Calculated properties

LiIn2Se3I (space group #8) by r²SCAN+rVV10 (remark: without LO-TO splitting) → top zone-centre optical mode 345 cm⁻¹
ScZr2O5Br (space group #14) by r²SCAN+D4 (remark: without LO-TO splitting) → top zone-centre optical mode 816 cm⁻¹
Li2Sn2Te3 (space group #166) by r2SCAN (remark: without LO-TO splitting) → top zone-centre optical mode 287 cm⁻¹
NaTe2O6 (space group #12) by r2SCAN (remark: without LO-TO splitting) → top zone-centre optical mode 768 cm⁻¹
LiMgPO4 (lithium magnesium phosphate) (space group #33) by r²SCAN+rVV10 (remark: without LO-TO splitting) → top zone-centre optical mode 1159 cm⁻¹
BiOI (bismuth oxyiodide) (space group #139) by r²SCAN+rVV10 (remark: without LO-TO splitting) → top zone-centre optical mode 466 cm⁻¹
NaSnCl3 (space group Pnma) by r²SCAN+rVV10 (remark: without LO-TO splitting) → top zone-centre optical mode 267 cm⁻¹
YAg3(CN)6 (space group #166) by r2SCAN (remark: without LO-TO splitting) → top zone-centre optical mode 2223 cm⁻¹